First-principles data

| crystal | space group | system | theory | remark | result |
|---|---|---|---|---|---|
| wurtzite AlN | P63mc | complex formed by Hf substituting for Al and an Al vacancy defect (Hf_Al–Vac_Al), charge 0, spin 1, about Cs symmetry, nucleus: Al with 4 N at 1.87 to 1.89 Å, 1.89 Å from the atom with the most spin, mean of 2 alike | PBEsol on HSE06 geometries | the isotropic part lacks core polarization | isotropic ²⁷Al hyperfine coupling a -10.8 MHz; axial ²⁷Al hyperfine coupling b (A∥ = a + 2b) 0.55 MHz |
| otherwise H-covered Ge(001)-2×1 | - | reaction SnCl4(g) → SnCl3* + Cl* (dissociative adsorption) at the two atoms of one dimer (bare Ge and bare Ge), 2.56 nm² cell | r2SCAN+rVV10 | this method missed its lab check on barriers; no saddle was found | activation barrier (from the start of the path) 0.00 eV |
| a free-standing (111) film of 6 cation layers cut from polar orthorhombic (Pca21) HfO2 | - | polar axis c, with 1 × (OH⁻ added on the positive face and H⁺ added on the negative face), doped with 1 Al for Hf and 1 interstitial H per 45 Å² cell, dopants in the outermost cation layer at the polarization's positive face | r2SCAN+rVV10 | not checked against measurements | solution energy (taking up corundum and H2O and giving off monoclinic HfO2) -0.410 eV per Al |
| wurtzite GaN | - | complex formed by Sn substituting for Ga and a Ga vacancy defect (Sn_Ga–Vac_Ga), in its lowest form at each charge | DD-r2SCAN | not checked against measurements | transition level above valence band (0/-1) 1.86 eV; pressure coefficient of the transition level's height above the valence band (0/-1) -1 meV/GPa; pressure coefficient of the transition level's depth below the conduction band (0/-1) 39 meV/GPa |
| B-Ta2O5 | C2/c | Sb on Ta's site | DD-RSH-CAM | a further charge may be stable | highest stable charge 1 e |
| monoclinic HfO2 | - | complex formed by Sn substituting for Hf and interstitial Li (Sn_Hf–Li_i), charge 0, spin 1/2, about C1 symmetry, nucleus: Li with 5 O at 1.84 to 2.22 Å, 1 Sn at 2.40 Å and 2 Hf at 2.66 to 2.82 Å, part of the defect, 2.4 Å from the atom with the most spin | r2SCAN on HSE06 geometries | this charge is never the stable one | isotropic ⁷Li hyperfine coupling a 4.89 MHz; axial ⁷Li hyperfine coupling b (A∥ = a + 2b) 1.84 MHz; quadrupole coupling eQVzz/h of ⁷Li 0.18 MHz; net spin on the atom (in its Voronoi cell) 0.024 electrons |
| amorphous Ga-Zn oxide (Ga:Zn = 1:1) | - | Ga atom (bonded to 5 O; 3.02 Å from the defect) at interstitial H (charge +1; as a hydroxyl; nearest metals Zn at 2.4 Å, Zn at 2.5 Å, Zn at 2.5 Å, Ga at 3.0 Å and Zn at 3.0 Å) | DFT (r2SCAN) | not checked against measurements; a learned potential made the glass; without the cell's charged background, about 0.2 eV higher per unit of positive charge; with the core hole its sign may differ | initial-state Ga 1s binding-energy shift (relative to its element's mean in the defect-free film) 0.06 eV; initial-state Ga 1s binding-energy shift (relative to the same atom without the defect) 0.16 eV |
| zinc-blende InP | F-43m | vacancy-mediated Hf diffusion on the In sublattice, path: the lowest for long-range travel, charge -2 | DFT (r2SCAN) | - | migration barrier 1.60 eV |
| amorphous In-Zn oxide (In:Zn = 1:5) | - | Zn atom (bonded to 3 O and 1 H; to 4 O without the defect; 1.71 Å from the defect) at an O vacancy holding one H (charge +1; as H on metal; the missing O was bonded to 4 Zn; nearest metals Zn at 1.9 Å, Zn at 2.0 Å, Zn at 2.1 Å, Zn at 3.1 Å and Zn at 3.1 Å) | HSE06 on r2SCAN geometries | such values missed their lab check; a learned potential made the glass; the sign means little, as η is near 1 | quadrupole coupling C_Q of ⁶⁷Zn -13.1 MHz |
| Pt(111)-(2×2) with 0.25 ML of O in fcc sites | - | C atom (in C9H15Pt; bonded to 3 H and Pt; 5.1 Å above the adsorbate-free surface's top heavy atom) of the adsorbed product of the step Pt(MeCp)Me3 → C9H15Pt* + H* (Pt(MeCp)Me3 dissociates at a C-H bond of the ring's methyl), coverage 0.94 per nm² | PBEsol ΔSCF on r2SCAN+rVV10 geometries | not checked against measurements; the program warned about the relaxation's electronic state; the product may have lower forms; a charge-transfer final state, so the main line may lie higher | core-level C 1s binding-energy shift (relative to C bonded to 3 H and Pt in gaseous Pt(MeCp)Me3, after adding the adsorbate-free surface's work function) 0.34 eV |
| clean β-Ga2O3(010) surface | - | surface Ga atom (bonded to H and 3 O; 0.2 Å above the adsorbate-free surface's top heavy atom) beside reacted SiH3(NiPr2) (split into C6H16NSi (on Ga and O) and H (on Ga)), coverage 0.73 per nm² | PBEsol ΔSCF on r2SCAN+rVV10 geometries | its lab check passed, but had no case like this; the surface is metastable, as it has a lower form; its calibration, in a metal, may not carry over; other products may be lower | core-level Ga 2p3/2 binding energy (from the vacuum level of the adsorbate-free surface, calibrated to one measured line) 1122.74 eV |
| amorphous Al2O3 with 7.2 OH groups/nm² | - | Pt atom (in a molecule with no bond to the surface; bonded to 8 C) of intact adsorbed Pt(MeCp)Me3, coverage 0.90 per nm² | r2SCAN+rVV10 | one small patch, and a learned potential made the glass; the surface is metastable, as it has a lower form | shortest bond length Pt-C 2.06 Å; longest bond length Pt-C 2.36 Å; height above the adsorbate-free surface's top heavy atom 1.8 Å |
| Si(100)-2×1 surface with one NH2 and one H per dimer and all NH2 groups aligned on one side of the row | - | reaction N-H* + Sn(NMe2)4 → N-Sn(NMe2)3* + HNMe2 (first ligand exchange), 1.18 nm² cell | HSE06-D3(BJ)//r2SCAN+rVV10 | r2SCAN+rVV10 missed its lab check on barriers | activation barrier (from the adsorbed state) 0.53 eV; transition-state energy (relative to the separated reactants) -0.35 eV; reverse barrier (from the adsorbed products) 0.47 eV; overall barrier (largest rise from any state to a later one, desorption included) 0.53 eV |
| supported tin cluster of 5 atoms on uncovered CoSi2(111) (Si-Co-Si trilayer-terminated) | - | lowest form found, unreacted with the surface | RPBE | the same calculation in r2SCAN+rVV10 missed its lab check; a larger cell may hold a lower, longer shape | binding energy per atom against isolated adatoms (positive if bound) -0.48 eV; energy to detach one atom as an isolated adatom -0.24 eV; binding energy per atom against free atoms (positive if bound) 3.38 eV; energy to split into adsorbed clusters of 3 and 2 atoms 0.56 eV |
| an extra Sb atom in amorphous WSi2 | - | relaxed from the largest voids, mean over sites | DFT (r2SCAN) | a learned potential made the glass | Bader charge of Sb (at rest) -0.03 e; Bader volume of Sb (at rest) 20.4 Å³; magnetic moment of Sb (at rest) 0 μB; distance from Sb to its nearest atom (at rest) 2.62 Å |
| β-Si3N4(0001) slab terminated by 6.0 NH2 and 6.0 NH per square nanometer of surface | - | intact adsorbed Hf(OtBu)4, coverage 0.67 per nm² | r2SCAN on r2SCAN+rVV10 geometries | - | shift of the vacuum level by the adsorbate (relative to the adsorbate-free surface) -0.35 eV |
| threefold-coordinated Ga with a dangling bond, bonded to two Sb and one O, near the interface of Al2O3 on the Ga-terminated GaSb(001) surface | - | 0.2 Å into the GaSb from interface 1, the upper cation-terminated (001) face of GaSb against Al2O3, total charge 0, reaction: Ga• + H2O → Ga-OH + H | r2SCAN+rVV10 | one path at one site in one model; more than one step, with one saddle converged; the released atom ends up bonded, not free; not checked against measurements | energy of the transition state relative to the neutral dangling bond alone and H2O in the gas 0.28 eV |
| the reaction Ru(C2H5)Cp(CO)2* → Ru(cyclo[CCHCHCHCH])(C2H5)(CO)2* + H* on Ru(0001) precovered with 3.1 C2H5 per nm² | - | 1.59 nm² cell | rev-vdW-DF2 | this method missed its lab check on clean surfaces' barriers; any barrier to entering the layer is left out | energy of the transition state relative to the gas-phase reactant -2.16 eV |
| V_O plus 2 N replacing 2 neighboring O, near the a-HfO2/a-In2O3 heterointerface | - | 1.0 Å into the amorphous HfO2 from interface 1 | DFT (r2SCAN) | one site in one model; one charge is only metastable; the defect moves or rebonds away from this site; includes a wider rearrangement of the stack; the same calculation in HSE06 missed its lab check | transition level above valence band of amorphous In2O3 (+1/0) 1.55 eV |
| amorphous In-Ga-Zn oxide (In:Ga:Zn = 2:3:1) | - | Ga atom (bonded to 5 O at 1.81 to 2.00 Å), defect-free, quenched sample 3 | DFT (r2SCAN) | such values missed their lab check; a learned potential made the glass | quadrupole coupling C_Q of ⁷¹Ga -12.3 MHz; field-gradient asymmetry η 0.39 |
| H-decorated N dangling bond with two Si neighbours near the interface of Si3N4 on the polar surfaces of GaN | - | 5.4 Å into the amorphous Si3N4 from interface 1, the Ga face, (0001), of GaN against Si3N4 | hybrid DFT (HSE06) | one site in one model; a lower structure may be missing; not checked against measurements | passivation reaction energy (negative if exothermic) exchanging atoms with H2 molecules (Fermi level at mid-gap of GaN) -2.50 eV |
| 4H-SiC | - | complex formed by F substituting for C and Ga substituting for Si (F_C–Ga_Si), 4H polytype, charge +1, spin 1/2, on the hexagonal site of Si and the quasi-cubic site of C, about C1 symmetry, nucleus: Si with 4 C at 1.88 to 1.89 Å, 2.91 Å from the atom with the most spin | hybrid DFT (HSE06) | this charge is never the stable one | net spin on the atom (in its Voronoi cell) 0.022 electrons; net s spin on the atom (in its PAW sphere) 0.004 electrons; net p spin on the atom (in its PAW sphere) 0.004 electrons; net d spin on the atom (in its PAW sphere) 0.005 electrons |
| ZrO2 (polar orthorhombic Pca2₁) doped with La on 6.25% of the cation sublattice and charge-balanced by vacancies on 1.56% of O sites | - | clamped to the polar phase's (001) plane at -1% biaxial strain, in its own lowest orientation, one quasi-random Zr30La2O63 cell | DFT-PBEsol | not checked against measurements | shortest edge of the pseudocubic cell 5.025 Å; middle edge of the pseudocubic cell 5.152 Å; longest edge of the pseudocubic cell 5.231 Å |
| amorphous In-Zn oxide (In:Zn = 5:1) | - | O atom (neighbours In at 2.10 Å (which has 5 O), In at 2.11 Å (5 O), In at 2.14 Å (5 O); 1.68 Å from the defect) at an O vacancy (charge +2; the missing O was bonded to 3 In and 1 Zn; nearest metals In at 2.2 Å, In at 2.3 Å, Zn at 2.7 Å, In at 2.7 Å and In at 3.4 Å) | r2SCAN with half a core hole | such values missed their lab check; a learned potential made the glass | shift of the onset of the O K-edge absorption (relative to the same atom without the defect) 0.22 eV; shift of the centroid of the O K-edge absorption (relative to the same atom without the defect) 0.02 eV |
| Si dangling bond with one O and two Si back-bonds near the interface of SiO2 on Si(001) (model 3) | - | 0.7 Å into the Si from interface 2, total charge 0, reaction: Si• + H2 → Si-H + H | hybrid DFT (HSE06) | one path at one site in one model; this method missed its lab check | reaction energy from separated reactants to separated products 1.20 eV |
| interstitial O in amorphous InGaZnO4 (cooled at 270 K/ps) | - | at a site where it rests at charge 0 as a peroxide ion, with O bonded to Ga at 1.84 Å, Zn at 2.01 Å, and O bonded to In at 2.13 Å | DD-PBE0 | a learned potential made the glass; not checked against measurements, and a related check on crystals missed; a single hole may be bound too weakly; one site in one model; a lower form of another sort isn't counted | effective correlation energy U -0.80 eV |
| baddeleyite (ZrO2) | - | complex formed by Ge substituting for Zr and Mg substituting for Zr (Ge_Zr–Mg_Zr), charge -2 | DFT (r2SCAN) | such values missed their lab check, which had only other elements | initial-state Zr 3d binding-energy shift from the perfect crystal (one atom 2.8 Å from the defect's centre) -0.61 eV |
| solid Os(C5Me5)(C6H9O) (C6H9O has SMILES C=C(C)C=C(C)[O-]) | - | molecular crystal, space group P212121, 4 formula units per primitive cell, hypothetical packing copied from the Ru analogue | PBE0-D4//rev-vdW-DF2 | the same calculation in rev-vdW-DF2 missed its lab check on differences between like compounds | static sublimation energy (no vibrations) 100.0 kJ/mol; sublimation enthalpy at 298 K (estimated as the static energy minus 2RT) 95.0 kJ/mol; D4 dispersion part of the static sublimation energy 105.7 kJ/mol |
| antipolar orthorhombic (Pbca) ZrO2 with Tm on 18.8% of the cation sites and compensating vacancies on 4.69% of the O sites | - | stress-free, one quasi-random Zr26Tm6O61 cell | r2SCAN+rVV10 | a more distorted form of the stress-free antipolar phase is lower | volume per cation site 34.41 Å³ |
| the reaction WO2Cl2(g) + H2O(g) → W(s) + 3/2 O2(g) + 2 HCl(g) | - | - | rev-vdW-DF2 | this method missed its lab check, putting depositions too far uphill | electronic reaction energy 8.06 eV; reaction free energy with each gas at 1 bar (200 °C) 6.97 eV; reaction free energy with each gas at 1 bar (300 °C) 6.79 eV; reaction free energy with each gas at 1 bar (400 °C) 6.60 eV |
| cluster of 6 niobium atoms on a silanized, (101)-oriented α-cristobalite SiO2 substrate with 2.4 trimethylsilyloxy and 2.4 OH groups per square nanometre | - | lowest form found, unreacted with the surface | rev-vdW-DF2 | the same calculation in r2SCAN+rVV10 missed its lab check; an atom lies within the surface; may include a change of the surface itself; rests on an intact structure that is metastable against reacting with the surface; a cluster reacted with the surface in this method; the flat form isn't level | binding energy per atom against isolated adatoms (positive if bound) 3.71 eV; energy to detach one atom as an isolated adatom 4.70 eV |
| amorphous In-Ga-Zn oxide (In:Ga:Zn = 10:1:1) | - | O atom (bonded to 2 In and 1 Ga; 3.43 Å from the defect) at an O vacancy holding one H (charge -1; as H on metal; the missing O was bonded to 2 In and 1 Ga; nearest metals In at 1.6 Å, In at 2.1 Å, Ga at 2.4 Å, Zn at 3.6 Å and In at 3.9 Å) | DFT (r2SCAN) | such values missed their lab check; a learned potential made the glass; it may ionize in a larger cell; metals trap two of the electrons, and in HSE06 such forms are almost never as stable as charge +1 | quadrupole coupling C_Q of ¹⁷O 4.76 MHz; field-gradient asymmetry η 0.58 |